We ran r2SCAN+rVV10 on a cluster of 4 Sn atoms on α-cristobalite SiO2(101) with 4.9 surface F per nm² (unreacted with the surface) (remark: this method missed its lab check; the flat form isn't level) and found that its energy of the heaped or upright form less the flat-lying form is 0.00 eV. When cluster of 4 Au atoms on Ag(111) (unreacted with the surface) is calculated with RPBE (remark: the same calculation in r2SCAN+rVV10 missed its lab check; a larger cell may hold a lower, longer shape), the energy of the heaped or upright form less the flat-lying form is 0.16 eV. We ran r2SCAN+rVV10 on a cluster of 4 Nb atoms on a MoS2 monolayer (unreacted with the surface) (remark: this method missed its lab check; rests on an intact structure that is metastable against reacting with the surface) and found that its energy of the heaped or upright form less the flat-lying form is -0.81 eV. When a cluster of 6 Pd atoms on a WSe2 monolayer (unreacted with the surface) is calculated with r2SCAN+rVV10 (remark: this method missed its lab check), the energy of the heaped or upright form less the flat-lying form is -0.31 eV.